Calculated properties

According to ωB97M-V/SMD//B3LYP-D4, the second intermediate in the aqueous cleavage of the Si-O bond of SiF3-OH by H3PO4 with H3O⁺ (3 further explicit waters, etchant at 1 mol/L, its parts already together, associative path; at this point: adduct) has a Si-O Wiberg bond order (bond to the leaving group) of 0.47, an intrinsic atomic orbital charge on the central Si of 2.06 e and an intrinsic atomic orbital charge on the leaving O of -0.73 e.
According to ωB97M-V/SMD//B3LYP-D4, the second transition state in the aqueous cleavage of the Si-O bond of Si(OH)3-OGe(OH)3 (a cluster model of SiGe's oxide) by HF with H3PO4 (3 further explicit waters, etchant at 1 mol/L, its parts already together, associative path; at this point: H transfer) has a Si-O Wiberg bond order (bond to the leaving group) of 0.44, an intrinsic atomic orbital charge on the central Si of 1.93 e and an intrinsic atomic orbital charge on the leaving O of -0.86 e.
At the ωB97M-V/SMD//B3LYP-D4 level, the first intermediate of F⁻ attack on the Si-O bond of the SiO$_{2}$ cluster model SiF$_{3}$-OSiH$_{3}$ in aqueous solution (4 further explicit waters, etchant at 1 mol/L, associative path; at this point: adduct) shows a Si-O Wiberg bond order (bond to the leaving group) of 0.68, an intrinsic atomic orbital charge on the central Si of 2.04 e and an intrinsic atomic orbital charge on the leaving O of -1.02 e.
According to ωB97M-V/SMD//B3LYP-D4, the first transition state in the aqueous cleavage of the Si-O bond of SiF3-OHf(OH)3 (a cluster model of a silicate of Hf) by HF2⁻ (3 further explicit waters, etchant at 1 mol/L, associative path; at this point: Si-F forms) has a Si-O Wiberg bond order (bond to the leaving group) of 0.87, an intrinsic atomic orbital charge on the central Si of 2.06 e, an intrinsic atomic orbital charge on the leaving O of -0.96 e and a Si-F Wiberg bond order (forming bond) of 0.15.
At the ωB97M-V/SMD//B3LYP-D4 level, the third transition state in the aqueous cleavage of the Si-O bond of SiF3-OGa(OH)2(H2O) (a cluster model of a silicate of Ga) by H3PO4 (3 further explicit waters, etchant at 1 mol/L, associative path; at this point: Si-O forms) shows a Si-O Wiberg bond order (bond to the leaving group) of 0.51, an intrinsic atomic orbital charge on the central Si of 2.03 e, an intrinsic atomic orbital charge on the leaving O of -0.84 e and a Si-O Wiberg bond order (forming bond) of 0.04.
According to ωB97M-V/SMD//B3LYP-D4, the fifth transition state in the aqueous cleavage of the Si-O bond of SiF3-OSiH3 (a cluster model of SiO2) by H3PO4 (2 further explicit waters, etchant at 1 mol/L, associative path; at this point: Si-O breaks) has a Si-O Wiberg bond order (bond to the leaving group) of 0.06, an intrinsic atomic orbital charge on the central Si of 2.01 e and an intrinsic atomic orbital charge on the leaving O of -0.89 e.
According to ωB97M-V/SMD//B3LYP-D4, the first transition state in the aqueous cleavage of the Si-O bond of Si(NH2)(OH)2-OSiH3 (a cluster model of silicon oxynitride) by HO2⁻ (keeping its O-O bond) (3 further explicit waters, etchant at 1 mol/L, associative path; at this point: Si-O forms and H transfer) has a Si-O Wiberg bond order (bond to the leaving group) of 0.60, an intrinsic atomic orbital charge on the central Si of 1.83 e, an intrinsic atomic orbital charge on the leaving O of -1.04 e and a Si-O Wiberg bond order (forming bond) of 0.29.
According to ωB97M-V/SMD//B3LYP-D4, the fifth transition state in the aqueous cleavage of the Si-O bond of SiF3-OSiH3 (a cluster model of SiO2) by OH⁻ (6 further explicit waters, etchant at 1 mol/L, associative path; at this point: Si-O breaks) has a Si-O Wiberg bond order (bond to the leaving group) of 0.14, an intrinsic atomic orbital charge on the central Si of 1.97 e and an intrinsic atomic orbital charge on the leaving O of -0.89 e.
At the ωB97M-V/SMD//B3LYP-D4 level, TS3 (aqueous Si–O cleavage by OH⁻, Si(OH)F$_{2}$-OSiH$_{3}$ cluster model of SiO$_{2}$) (6 further explicit waters, etchant at 1 mol/L, associative path; at this point: Si-O breaks) shows a Si-O Wiberg bond order (bond to the leaving group) of 0.13, an intrinsic atomic orbital charge on the central Si of 2.01 e and an intrinsic atomic orbital charge on the leaving O of -1.04 e.
According to ωB97M-V/SMD//B3LYP-D4, the third stable intermediate on the aqueous HF pathway for Si-O bond breaking in Si(OSiH$_{3}$)$_{2}$(OH)-OH as a cluster model of SiO$_{2}$ (3 further explicit waters, etchant at 1 mol/L, associative path; at this point: adduct) has a Si-O Wiberg bond order (bond to the leaving group) of 0.42, an intrinsic atomic orbital charge on the central Si of 1.92 e, an intrinsic atomic orbital charge on the leaving O of -0.72 e and a Si-F Wiberg bond order (new bond) of 0.49.
At the ωB97M-V/SMD//B3LYP-D4 level, the second intermediate species in hydrolytic Si–N bond scission aided by H$_{3}$PO$_{4}$ in Si(NH$_{2}$)$_{3}$-NHSiH$_{3}$ (a molecular model of silicon nitride) in aqueous medium (3 further explicit waters, etchant at 1 mol/L, associative path; at this point: adduct) shows a Si-O Wiberg bond order (new bond) of 0.69.
At the ωB97M-V/SMD//B3LYP-D4 level, the first transition state in the aqueous cleavage of the Si-O bond of Si(OH)2F-OH by HF2⁻ with NH4⁺ (3 further explicit waters, etchant at 1 mol/L, its parts already together, associative path; at this point: Si-F forms and H transfer) shows a Si-O Wiberg bond order (bond to the leaving group) of 0.71, an intrinsic atomic orbital charge on the central Si of 1.96 e, an intrinsic atomic orbital charge on the leaving O of -0.89 e and a Si-F Wiberg bond order (forming bond) of 0.20.